Crystal & Space group & Case & Method & Remark & Shortest distance from Zr to its first shell of neighbours [Å] & Longest distance from Zr to its first shell of neighbours [Å] \\
\hline
hafnium zirconium oxide HfZrO$_4$ & P2$_1$/c, no. 14 & - & PBEsol & - & 2.094 & 2.102 \\
lead zirconium titanium oxide Pb$_2$ZrTiO$_6$ & I4mm, no. 107 & -2.4% (001) biaxial strain, out-of-plane dimension fixed & r²SCAN & doubtful & 1.945 & 2.374 \\